Calculated properties

monoclinic ordered In0.4Ga0.6P0.8Sb0.2 (space group Cm), C_P (site 4 of 4), 1 in every 12 substituted; r2SCAN meta-GGA; substitution energy 3.00 eV
MgHf2Ni4Al (space group P-3m1); N12 (remark: doubtful: it includes the strain energy of another functional's geometry); ΔHf -0.46 eV/atom
monoclinic ordered Ta0.4Nb0.6Ru (space group P2/m), Ta_Ru[0] (next to 4 Nb, 6 Ru and 4 Ta), 30 atoms per supercell, pure elements as reference; r2SCAN meta-GGA; E_form 1.59 eV
tetragonal ordered Hf0.5Zr0.5AuGe2 (space group P4mm); r2SCAN meta-GGA; near-Fermi-level density of states (DOS, window half-width ≈ 0.4 eV) 0.400 states/eV per atom